According to HISS, H interstitial in amorphous In-Ga-Zn-O (In:Ga:Zn = 1:1:2) (Fermi level at the conduction band edge, relative to ½H₂) (remark: a learned potential made the glass; the activation energy is too high, to judge by measurements) has a spread (σ) between samples of the lowest formation energy plus long-range migration barrier, charge +1 of 0.10 eV.